At the MACE-MPA-0 (machine-learned potential) level, Al3NPSb (space group Cm) (remark: doubtful: it relaxed to a cell whose proportions differ from the given one's by over 8%) shows an enthalpy of formation of -0.51 eV/atom.

According to LDA, TaNb2VP4 (space group Cm) (remark: doubtful: it includes the strain energy of another functional's geometry) has an enthalpy of formation of -1.04 eV/atom.

At the GGA-PBE level, Si8GeCSn6 (space group Amm2) shows an enthalpy of formation of 0.27 eV/atom.

At the PBE+D4 level, Zn2Mg2CdO5 (space group Cm) (remark: doubtful: it includes the strain energy of another functional's geometry) shows an enthalpy of formation of -1.92 eV/atom.